Simulation summary

Au2TeS [Pmn21] by DD-r2SCANH with spin-orbit coupling => Eg^dir − Eg (DD-r2SCANH) 0.48 eV
uranic oxide [Cmmm, No. 65] by DFT (r2SCAN) => magnetization M 0.00 μB per atom
RhTaO4 [I4_1md, No. 109] by hybrid DFT (HSE06) => calculated minimum direct band gap 2.76 eV
VCoP [Pnma, No. 62], NM calculation by DFT (PBE) => atomic volume 11.4 Å³ per atom